Calculated properties

InGaZnO4 (amorphous, low density, 5.24 g/cm³), Zn atom (bonded to 4 O at 1.95 to 2.00 Å), defect-free, quenched sample 2 / LAK on r2SCAN geometries (remark: such values missed their lab check; a learned potential made the glass) / ⁶⁷Zn quadrupolar coupling constant C_Q -8.9 MHz